DFT results

Calculations on the reaction N2H4* → NH2NH* + H* on Ru(0001) precovered with 5.9 Cl per nm² (1.02 nm² cell) with harmonic transition-state theory on r2SCAN+rVV10//rev-vdW-DF2 (remark: the same calculation in rev-vdW-DF2 missed its lab check on clean surfaces' barriers) yield a log10 of the forward rate coefficient in s⁻¹ at 200 °C of 2.2, a log10 of the forward rate coefficient in s⁻¹ at 300 °C of 4.2, a log10 of the forward rate coefficient in s⁻¹ at 400 °C of 5.6 and a log10 kb (s⁻¹ per site, unit coverages) at 300 °C of 3.2.

Calculations on the bond-breaking step CH₃N(CH₂)CH₂CH(CH₃)O* → CH₃NCH₂CH(CH₃)O* + CH₂* on the Al/Cu-terminated (101) slab of θ-CuAl₂ with harmonic transition-state theory on r2SCAN+rVV10//rev-vdW-DF2 (remark: the same calculation in rev-vdW-DF2 missed its lab check on barriers; the surface itself rearranges) yield a log10 of the forward rate coefficient in s⁻¹ at 200 °C of 3.2, a log10 of the forward rate coefficient in s⁻¹ at 300 °C of 5.1 and a log10 of the forward rate coefficient in s⁻¹ at 400 °C of 6.4.

Calculations on the reaction TiCpCl3* → TiCl3* + (Cp)* on Si-terminated C54-TiSi2(111) precovered with 8.8 Si per nm² (surface cell area 1.36 nm²) with harmonic transition-state theory on optB88-vdW//rev-vdW-DF2 (remark: the same calculation in rev-vdW-DF2 missed its lab check on clean surfaces' barriers; may be too fast, as any rise to the separated fragments isn't counted) yield a log10 of the forward rate coefficient in s⁻¹ at 200 °C of -4.1, a log10 of the forward rate coefficient in s⁻¹ at 300 °C of -1.2, a log10 of the forward rate coefficient in s⁻¹ at 400 °C of 0.8 and a log10 of the reactive sticking coefficient at 300 °C of -12.5.

With harmonic transition-state theory on r2SCAN+rVV10//rev-vdW-DF2, we obtain for Al(CH₃CH(CH₂)CH₃)_ads → Al_ads + CH₃CH(CH₂)CH₃_ads on NiAl(100) (Al termination) (remark: the same calculation in rev-vdW-DF2 missed its lab check on barriers; the barrier may be too low, as DFT didn't follow the whole path) a log10 of the forward rate coefficient in s⁻¹ at 200 °C of 5.3, a log10 of the forward rate coefficient in s⁻¹ at 300 °C of 6.5, a log10 of the forward rate coefficient in s⁻¹ at 400 °C of 7.4 and a log10 kb (s⁻¹ per site, unit coverages) at 300 °C of 3.4.

With harmonic transition-state theory on RPBE//rev-vdW-DF2, we obtain for the reaction Hf(NH3)Cp2* → Hf(NH2)Cp2* + H* on Hf/N-terminated HfN(100) (remark: the barrier may be far too high, as the path may not begin at the reactant's lowest pose; DFT didn't follow the whole path) a log10 of the forward rate coefficient in s⁻¹ at 200 °C of 2.4, a log10 of the forward rate coefficient in s⁻¹ at 300 °C of 4.3, a log10 of the forward rate coefficient in s⁻¹ at 400 °C of 5.6 and a log10 kb (s⁻¹ per site, unit coverages) at 300 °C of -11.3.

Calculations on the reaction NbCl5* → NbCl4* + Cl* on Si-terminated NbSi2(10-12) precovered with 3.3 N(CH3)2 per nm² (1.53 nm² cell) with harmonic transition-state theory on RPBE//rev-vdW-DF2 (remark: the layer rearranges into a higher form than its reference, and a lower one may exist; the saddle has no imaginary mode on a rigid slab; the surface itself rearranges; the search may have missed a lower arrangement of the layer; may be too fast, as any rise to the separated fragments isn't counted; the reactant is unbound in this method, so this means little) yield a log10 of the forward rate coefficient in s⁻¹ at 200 °C of 10.2, a log10 of the forward rate coefficient in s⁻¹ at 300 °C of 10.6 and a log10 of the forward rate coefficient in s⁻¹ at 400 °C of 10.9.

Calculations on the reaction C2H5* → C2H4* + H* on Si-terminated HfSi(210) (axes b < c < a) with harmonic transition-state theory on r2SCAN+rVV10//rev-vdW-DF2 (remark: the same calculation in rev-vdW-DF2 missed its lab check on barriers) yield a log10 of the forward rate coefficient in s⁻¹ at 200 °C of 9.3, a log10 of the forward rate coefficient in s⁻¹ at 300 °C of 10.0, a log10 of the forward rate coefficient in s⁻¹ at 400 °C of 10.5 and a log10 kb (s⁻¹ per site, unit coverages) at 300 °C of 10.0.

With harmonic transition-state theory on rev-vdW-DF2, we obtain for the NiSi(010) surface step CH₃CHCH₃(ad) → CH₃CCH₃(ad) + H(ad) (Ni/Si-terminated, cell edges b < a < c) (remark: this method missed its lab check on barriers) a log10 of the forward rate coefficient in s⁻¹ at 200 °C of 2.7, a log10 of the forward rate coefficient in s⁻¹ at 300 °C of 4.6, a log10 of the forward rate coefficient in s⁻¹ at 400 °C of 5.9 and a log10 kb (s⁻¹ per site, unit coverages) at 300 °C of 4.1.

Calculations on the reaction HCN* → CH* + N* on Sc/Si-terminated ScSi(010) (axes c < a < b) with harmonic transition-state theory on r2SCAN+rVV10//rev-vdW-DF2 (remark: the same calculation in rev-vdW-DF2 missed its lab check on barriers) yield a log10 of the forward rate coefficient in s⁻¹ at 200 °C of 3.9, a log10 of the forward rate coefficient in s⁻¹ at 300 °C of 5.5, a log10 of the forward rate coefficient in s⁻¹ at 400 °C of 6.5 and a log10 of the reactive sticking coefficient at 300 °C of 0.0.

Calculations on the reaction Pt(CH3)3(Cp)* → Pt(cyclo[CCHCHCHCH])(CH3)3* + H* on Si-terminated PtSi(011) (axes b < a < c) precovered with 15.8 Si per nm² (1.58 nm² cell) with harmonic transition-state theory on optB88-vdW//rev-vdW-DF2 (remark: the same calculation in rev-vdW-DF2 missed its lab check on clean surfaces' barriers; the search may have missed a lower arrangement of the layer; the barrier may be far too high, as the top wasn't joined to the reactant; no saddle, as the path falls straight to the products; may be too fast, as any rise to the separated fragments isn't counted) yield a log10 of the forward rate coefficient in s⁻¹ at 200 °C of 6.8, a log10 of the forward rate coefficient in s⁻¹ at 300 °C of 7.8, a log10 of the forward rate coefficient in s⁻¹ at 400 °C of 8.5 and a log10 of the reactive sticking coefficient at 300 °C of -3.8.

Calculations on the SiHCl₃* → SiCl₃* + H* step on Si-terminated CoSi₂(111) at a PF₃ precoverage of 1.8 nm⁻² (surface cell area 1.12 nm²) with harmonic transition-state theory on optB88-vdW//rev-vdW-DF2 (remark: the same calculation in rev-vdW-DF2 missed its lab check on clean surfaces' barriers; DFT didn't follow the whole path; may be too fast, as any rise to the separated fragments isn't counted) yield a log10 of the forward rate coefficient in s⁻¹ at 200 °C of 4.6, a log10 of the forward rate coefficient in s⁻¹ at 300 °C of 6.0, a log10 of the forward rate coefficient in s⁻¹ at 400 °C of 6.9 and a log10 γ (reaction probability per gas-phase collision with the surface, no blocking by the layer, 300 °C) of -4.8.

Calculations on the reaction Rh(CH2CHCHCH2)(Cp)* → Rh(cyclo[CCHCHCHCH])(CH2CHCHCH2)* + H* on Rh(211) precovered with 7.3 CO per nm² (1.78 nm² cell) with harmonic transition-state theory on r2SCAN+rVV10//rev-vdW-DF2 (remark: the same calculation in rev-vdW-DF2 missed its lab check on clean surfaces' barriers; the slab's lower magnetic state isn't used; may be too fast, as any rise to the separated fragments isn't counted) yield a log10 of the forward rate coefficient in s⁻¹ at 200 °C of 1.1, a log10 of the forward rate coefficient in s⁻¹ at 300 °C of 3.2, a log10 of the forward rate coefficient in s⁻¹ at 400 °C of 4.7 and a log10 γ (reaction probability per gas-phase collision with the surface, no blocking by the layer, 300 °C) of 0.0.

Calculations on the reaction CH2CC* → CH2* + C2* on Si/Ti-terminated Ti5Si3(0001) with harmonic transition-state theory on RPBE//rev-vdW-DF2 (remark: the program warned about an electronic state) yield a log10 of the forward rate coefficient in s⁻¹ at 200 °C of 1.6, a log10 of the forward rate coefficient in s⁻¹ at 300 °C of 3.6 and a log10 of the forward rate coefficient in s⁻¹ at 400 °C of 4.9.

With harmonic transition-state theory on r2SCAN+rVV10//rev-vdW-DF2, we obtain for the reaction SiH2Cl2* → SiH2Cl* + Cl* on Si-terminated IrSi(011) (axes b < a < c) precovered with 4.4 PF3 per nm² (surface cell area 1.57 nm²) (remark: the same calculation in rev-vdW-DF2 missed its lab check on clean surfaces' barriers) a log10 of the forward rate coefficient in s⁻¹ at 200 °C of 4.0, a log10 of the forward rate coefficient in s⁻¹ at 300 °C of 5.2, a log10 of the forward rate coefficient in s⁻¹ at 400 °C of 6.0, a log10 kb (s⁻¹ per site, unit coverages) at 300 °C of -1.6 and a log10 γ (reaction probability per gas-phase collision with the surface, no blocking by the layer, 300 °C) of -7.8.

With harmonic transition-state theory on r2SCAN+rVV10//rev-vdW-DF2, we obtain for *Mo(HBr)NBr₂ → *MoNBr₂ + *HBr on β-Mo₂N(001) (Mo/N-terminated) (remark: the same calculation in rev-vdW-DF2 missed its lab check on barriers; a bond is so stretched that an adsorbate may be little more than its pieces; the saddle has no imaginary mode on a rigid slab) a log10 of the forward rate coefficient in s⁻¹ at 200 °C of 12.2, a log10 of the forward rate coefficient in s⁻¹ at 300 °C of 12.2 and a log10 of the forward rate coefficient in s⁻¹ at 400 °C of 12.2.

With harmonic transition-state theory on optB88-vdW//rev-vdW-DF2, we obtain for the reaction Ir(CH2CHCH2)(CO)3* → Ir(CH2CHCH)(CO)3* + H* on Ir(100) (remark: the same calculation in rev-vdW-DF2 missed its lab check on barriers; it probably has a faster way to split) a log10 of the forward rate coefficient in s⁻¹ at 200 °C of 7.9, a log10 of the forward rate coefficient in s⁻¹ at 300 °C of 8.8, a log10 of the forward rate coefficient in s⁻¹ at 400 °C of 9.4, a log10 kb (s⁻¹ per site, unit coverages) at 300 °C of 3.8 and a log10 of the reactive sticking coefficient at 300 °C of 0.0.

Calculations on the splitting of adsorbed SiH₃N(CH₃)₂ into adsorbed SiH₂N(CH₃)₂ and one hydrogen adatom on Si-terminated TaSi₂(101̄2) with silicon predeposited at an areal density of 11.8 atoms/nm² (surface cell area 1.53 nm²) with harmonic transition-state theory on rev-vdW-DF2 (remark: this method missed its lab check on clean surfaces' barriers; the saddle has no imaginary mode on a rigid slab; may be too fast, as any rise to the separated fragments isn't counted) yield a log10 of the forward rate coefficient in s⁻¹ at 200 °C of 5.8, a log10 of the forward rate coefficient in s⁻¹ at 300 °C of 6.8, a log10 of the forward rate coefficient in s⁻¹ at 400 °C of 7.6 and a log10 of the reactive sticking coefficient at 300 °C of -2.1.

With harmonic transition-state theory on r2SCAN+rVV10//rev-vdW-DF2, we obtain for the dissociation of adsorbed SiClCH₃ into adsorbed SiCH₃ and Cl on Mo/Si-terminated tetragonal MoSi₂(110) (remark: the same calculation in rev-vdW-DF2 missed its lab check on barriers) a log10 of the forward rate coefficient in s⁻¹ at 200 °C of 12.3, a log10 of the forward rate coefficient in s⁻¹ at 300 °C of 12.3, a log10 of the forward rate coefficient in s⁻¹ at 400 °C of 12.4 and a log10 kb (s⁻¹ per site, unit coverages) at 300 °C of 9.0.

With harmonic transition-state theory on RPBE//rev-vdW-DF2, we obtain for the Al(CH₃)₃Br* → Al(CH₃)₃* + Br* step on Al-terminated D0₂₃-ZrAl₃(110) (remark: only an estimate, as no saddle converged) a log10 of the forward rate coefficient in s⁻¹ at 200 °C of 11.0, a log10 of the forward rate coefficient in s⁻¹ at 300 °C of 11.2, a log10 of the forward rate coefficient in s⁻¹ at 400 °C of 11.3 and a log10 kb (s⁻¹ per site, unit coverages) at 300 °C of 9.6.

Calculations on the dissociation step Al(CH₃)₃(a) → Al(CH₃)₂(a) + CH₃(a) on the Al-terminated Al₃Ta(110) slab with extra Al preadsorbed at an areal density of 17.2 nm⁻² (surface cell area 1.4 nm²) with harmonic transition-state theory on rev-vdW-DF2 (remark: this method missed its lab check on clean surfaces' barriers; the surface itself rearranges) yield a log10 of the forward rate coefficient in s⁻¹ at 200 °C of 10.1, a log10 of the forward rate coefficient in s⁻¹ at 300 °C of 10.5, a log10 of the forward rate coefficient in s⁻¹ at 400 °C of 10.8, a log10 kb (s⁻¹ per site, unit coverages) at 300 °C of 10.7 and a log10 of the reactive sticking coefficient at 300 °C of -0.5.

Calculations on the reaction SiHCl3* → SiHCl2* + Cl* on Ni-terminated δ-Ni2Si(100) (axes b < a < c) precovered with 5.7 Cl per nm² (surface cell area 1.05 nm²) with harmonic transition-state theory on rev-vdW-DF2 (remark: this method missed its lab check on clean surfaces' barriers; the barrier may be too high, as the path starts above the reactants' lowest state) yield a log10 of the forward rate coefficient in s⁻¹ at 200 °C of 3.6, a log10 of the forward rate coefficient in s⁻¹ at 300 °C of 5.1, a log10 of the forward rate coefficient in s⁻¹ at 400 °C of 6.1 and a log10 γ (reaction probability per gas-phase collision with the surface, no blocking by the layer, 300 °C) of -3.7.

With harmonic transition-state theory on optB88-vdW//rev-vdW-DF2, we obtain for the reaction Co(acac)3* → Co(CH3C(O)CHC(CH2)O)(acac)2* + H* on Co/Si-terminated CoSi(100) precovered with 2.6 CH3 per nm² (1.56 nm² cell, acac: acetylacetonate) (remark: the same calculation in rev-vdW-DF2 missed its lab check on clean surfaces' barriers; may be too fast, as any rise to the separated fragments isn't counted) a log10 of the forward rate coefficient in s⁻¹ at 200 °C of 4.8, a log10 of the forward rate coefficient in s⁻¹ at 300 °C of 6.0 and a log10 of the forward rate coefficient in s⁻¹ at 400 °C of 6.9.

Calculations on the reaction Ru(Me-amd)2(CO)* → Ru(Me-amd)2* + CO* on Al/Ru-terminated RuAl(110) (Me-amd: N,N'-dimethylacetamidinate) with harmonic transition-state theory on RPBE//rev-vdW-DF2 (remark: the saddle has no imaginary mode on a rigid slab; the barrier may be too low, as DFT didn't follow the whole path) yield a log10 of the forward rate coefficient in s⁻¹ at 200 °C of 13.0, a log10 of the forward rate coefficient in s⁻¹ at 300 °C of 13.1, a log10 of the forward rate coefficient in s⁻¹ at 400 °C of 13.1 and a log10 kb (s⁻¹ per site, unit coverages) at 300 °C of 1.6.

Calculations on the reaction (CH3)2NNH2* → N(CH3)2* + NH2* on Mo(110) precovered with 4.5 N(CH3)2 per nm² (1.12 nm² cell) with harmonic transition-state theory on optB88-vdW//rev-vdW-DF2 (remark: the same calculation in rev-vdW-DF2 missed its lab check on clean surfaces' barriers; the layer rearranges into a higher form than its reference, and a lower one may exist; only an estimate, as no saddle converged; may be too fast, as any rise to the separated fragments isn't counted) yield a log10 of the forward rate coefficient in s⁻¹ at 200 °C of 9.4, a log10 of the forward rate coefficient in s⁻¹ at 300 °C of 10.2 and a log10 of the forward rate coefficient in s⁻¹ at 400 °C of 10.8.

With harmonic transition-state theory on RPBE//rev-vdW-DF2, we obtain for the dissociation step Ni(CH₂CHCH₂)₂(a) → Ni(CH₂CHCH₂)(a) + CH₂CHCH₂(a) on the Si-terminated NiSi₂(111) slab with extra Si preadsorbed at an areal density of 15.6 nm⁻² (surface cell area 1.15 nm²) (remark: may be too fast, as any rise to the separated fragments isn't counted) a log10 of the forward rate coefficient in s⁻¹ at 200 °C of 12.5, a log10 of the forward rate coefficient in s⁻¹ at 300 °C of 12.6, a log10 of the forward rate coefficient in s⁻¹ at 400 °C of 12.7 and a log10 of the reactive sticking coefficient at 300 °C of -1.4.

With harmonic transition-state theory on r2SCAN+rVV10//rev-vdW-DF2, we obtain for the reaction CO* → C* + O* on Ru/Si-terminated CsCl-type RuSi(110) precovered with 14.4 Si per nm² (surface cell area 0.97 nm²) (remark: the same calculation in rev-vdW-DF2 missed its lab check on clean surfaces' barriers; an adsorbed state may be short-lived; the surface itself rearranges) a log10 of the forward rate coefficient in s⁻¹ at 200 °C of 1.0, a log10 of the forward rate coefficient in s⁻¹ at 300 °C of 3.0 and a log10 of the forward rate coefficient in s⁻¹ at 400 °C of 4.4.

Calculations on Si₃H₈* + Br* → SiH₃SiH₂SiH₂* + HBr* on Si-terminated tetragonal WSi₂(112) at a precoverage of 6.4 Br/nm² (surface cell area 1.24 nm²) with harmonic transition-state theory on r2SCAN+rVV10//rev-vdW-DF2 (remark: the same calculation in rev-vdW-DF2 missed its lab check on clean surfaces' barriers; the surface itself rearranges; the layer rearranges into a higher form than its reference, and a lower one may exist; the layer has a lower arrangement that the search missed; the barrier may be too high, as the path starts above the reactants' lowest state) yield a log10 of the site-normalized forward rate constant in s⁻¹ at unit coverages, 200 °C of -14.4, a log10 of the site-normalized forward rate constant in s⁻¹ at unit coverages, 300 °C of -9.9 and a log10 of the site-normalized forward rate constant in s⁻¹ at unit coverages, 400 °C of -6.7.

With harmonic transition-state theory on rev-vdW-DF2, we obtain for the splitting of adsorbed Ti(CH₃)Cl₃ into adsorbed Ti(CH₃)Cl₂ and one chlorine adatom on Al-terminated Al₃Ti(110) with aluminum predeposited at an areal density of 17.1 atoms/nm² (surface cell area 1.4 nm²) (remark: this method missed its lab check on clean surfaces' barriers; DFT didn't follow the whole path; may be too fast, as any rise to the separated fragments isn't counted) a log10 of the forward rate coefficient in s⁻¹ at 200 °C of 10.3, a log10 of the forward rate coefficient in s⁻¹ at 300 °C of 10.5, a log10 of the forward rate coefficient in s⁻¹ at 400 °C of 10.7 and a log10 of the reactive sticking coefficient at 300 °C of -1.6.

With harmonic transition-state theory on rev-vdW-DF2, we obtain for the reaction Al(iPr-amd)Cl2* → AlCl2* + iPr-amd* on Al/Cu-terminated η2-CuAl(001) (axes b < c < a) (iPr-amd: N,N'-diisopropylacetamidinate) (remark: this method missed its lab check on barriers) a log10 of the forward rate coefficient in s⁻¹ at 200 °C of 10.1, a log10 of the forward rate coefficient in s⁻¹ at 300 °C of 10.5, a log10 of the forward rate coefficient in s⁻¹ at 400 °C of 10.8, a log10 kb (s⁻¹ per site, unit coverages) at 300 °C of 9.4 and a log10 of the reactive sticking coefficient at 300 °C of 0.0.

Calculations on the Al(CH₃)Cl₂* fragmentation step giving AlCl₂* + CH₃* on an Co(0001) slab with harmonic transition-state theory on rev-vdW-DF2 (remark: this method missed its lab check on barriers; a bond is so stretched that an adsorbate may be little more than its pieces; the barrier may be far too high, as the path may not begin at the reactant's lowest pose; no saddle, as the path falls straight to the products) yield a log10 of the forward rate coefficient in s⁻¹ at 200 °C of 8.5, a log10 of the forward rate coefficient in s⁻¹ at 300 °C of 9.1 and a log10 of the forward rate coefficient in s⁻¹ at 400 °C of 9.5.

Calculations on cleavage of chlorine from surface-bound SiCl₂F₂, with SiClF₂ and Cl both staying adsorbed, on Mo₅Si₃(110) terminated by silicon with harmonic transition-state theory on RPBE//rev-vdW-DF2 (remark: the reactant is unbound in this method, so this means little) yield a log10 of the forward rate coefficient in s⁻¹ at 200 °C of 3.7, a log10 of the forward rate coefficient in s⁻¹ at 300 °C of 5.2 and a log10 of the forward rate coefficient in s⁻¹ at 400 °C of 6.2.